Calculated properties

thermal ALD of Ir on Ir(111) from Ir(EtCp)(CO)2, then CH3CH(CH3)OH (doses: 10 Pa for 2 s then 100 Pa for 10 s, with 5 s purges) was studied in a mean-field microkinetic model on r2SCAN+rVV10//rev-vdW-DF2 (worse than guessing on published processes) (remark: this model missed its lab check; the precursor already loosens a ligand as it lands; the model has no sink for the precursor's carbon, so any that stays limits growth; no growth of Ir, with solid C favoured; that may be false, as this functional puts deposition too far uphill; may be a numerical spike), where its net Ir atom uptake per ALD cycle at 400 °C equals 0.067 atoms/nm².
Within LDA + Kubo-Greenwood on PBEsol geometries, a random distribution of tungsten vacancies in tetragonal W2N (ditungsten nitride) (space group #141) (mean over directions with stationary atoms, defect-to-lattice-site ratio 3.1:100, or 5% of the tungsten positions) (remark: not checked against measurements) is found to have a residual electrical resistivity of 80.8 uOhm cm and a residual electrical resistivity normalized by defect concentration of 26 μΩ cm per % of sites.
a Si dangling bond (backed by two Si and one O) near the interface of HfO2/SiO2 on Si(001) (0.5 Å into the Si from interface 4, the lower (001) face of Si against SiO2, total charge 0, reaction: Si-H + NH3 → Si-NH2 + H2) was studied in r2SCAN + transition-state theory with a kT/h prefactor (remark: one path at one site in one model; the products have a lower arrangement; not checked against measurements), where its common logarithm of the zero-point-corrected back-reaction rate in s⁻¹ at 125 °C equals -0.3 and its common logarithm of the zero-point-corrected back-reaction rate in s⁻¹ at 400 °C equals 5.3.
the surface reaction [Rh(CH3C(O)CHC(CH2)O)(acac)]_ad → [Rh(acac)]_ad + [CH3C(O)CHC(CH2)O]_ad on the (111) facet of Rh (acac: acetylacetonate) was studied in harmonic transition-state theory on optB88-vdW//rev-vdW-DF2 (remark: the same calculation in rev-vdW-DF2 missed its lab check on barriers; DFT didn't follow the whole path), where its log10 of the forward rate constant in s⁻¹ at 200 °C equals 0.6, its log10 of the forward rate constant in s⁻¹ at 300 °C equals 2.9, its log10 of the forward rate constant in s⁻¹ at 400 °C equals 4.6 and its log10(k_rev/s⁻¹) at 300 °C, per site at unit coverages equals 8.3.
The etch step (*Si)(*SiH)2Si(OH) + HF(g) → (*Si)(*SiH)SiF(OH) + *SiH2 (HF breaking the Si-Si chain bond) on (110)-oriented silicon in which every top surface atom carries one H atom (simulation box with 1.25 nm² in-plane area) was studied in r2SCAN+rVV10, where its Si-F distance at the transition state (a bond that the reaction forms) equals 2.03 Å, its Si-H distance at the transition state (a bond that the reaction forms) equals 1.70 Å, its fluorine–hydrogen separation in the transition state for the bond that breaks equals 1.32 Å, its TS bond distance of the Si–Si bond cleaved in the reaction equals 2.68 Å and its TS imaginary frequency (lower bound) equals 869 cm-1.
Within ωB97M-V//ωB97X-D3(BJ), gaseous ZrClI (name: chloroiodozirconium) (remark: not checked against measurements; a ground state's spin is unsure; probably a little low, as the bonds to iodine come out too short) is found to have a VDE (anion) of 1.67 eV.
Within ωB97M-V//PBE0-D3(BJ), the gas-phase reaction NbF3 → NbF2 + F (remark: not checked against measurements; a ground state's spin is unsure) is found to have a 298 K enthalpy of reaction of 554.7 kJ mol⁻¹.
Within RPBE, Ge on Si's site next to a vacancy of Si in MnP-type NiSi (space group Pnma) (in the lowest form on its migration path) (remark: a rival form or path lies close; not checked against measurements) is found to have a V_rel of -1.1 Å3.
An O atom (neighbours Zn at 1.86 Å (which has 3 O), In at 2.15 Å (6 O), In at 2.17 Å (6 O), In at 2.31 Å (5 O); 2.54 Å from the defect) at an O vacancy (charge 0; the missing O was bonded to 2 In, 1 Ga and 1 Zn; nearest metals Ga at 1.7 Å, In at 2.1 Å, In at 2.4 Å, Zn at 2.7 Å and Zn at 2.9 Å) in amorphous 2:1:3 indium-gallium-zinc oxide was studied in LAK on r2SCAN geometries (remark: such values missed their lab check; a learned potential made the glass; it may ionize in a larger cell), where its ¹⁷O QCC (C_Q) equals 2.29 MHz and its EFG asymmetry parameter η equals 0.69.
Within DD-PBE0 + transition-state theory with r2SCAN prefactors, interstitial H in amorphous In-Ga-Zn oxide (In:Ga:Zn = 1:4:1) (174-atom sample no. 2) (remark: a learned potential made the glass; the activation energy is too high, to judge by measurements) is found to have a lg(D / cm² s⁻¹) at 100 °C for q = +1 of -20.4, a lg(D / cm² s⁻¹) at 200 °C for q = +1 of -16.5, a lg(D / cm² s⁻¹) at 300 °C for q = +1 of -13.9 and a lg(D / cm² s⁻¹) at 400 °C for q = +1 of -12.1.
Al(CH3)2Br adsorbed on Al-terminated γ-TiAl(110) was studied in RPBE//rev-vdW-DF2 (remark: the same calculation in rev-vdW-DF2 missed its lab check), where its chemisorption or physisorption energy (negative if bound) equals -0.52 eV and its E_form using solid Al and HBr, CH4 and H2 gases as references equals -0.27 eV.
The adsorbed product of the step O-Hf(NEtMe)3* + iPrOH → O-Hf(NEtMe)2(OiPr)* + HNEtMe (earlier: Hf(NEtMe)4 binds at O-H and loses NEtMe as HNEtMe) on silanol-terminated SiO2 (α-cristobalite, (101) face) with 4.9 single ≡Si–OH sites per nm² (coverage = 0.61/nm2) was studied in r2SCAN on r2SCAN+rVV10 geometries (remark: the product may have lower forms), where its E_vac(with adsorbate) − E_vac(without adsorbate) equals -0.41 eV.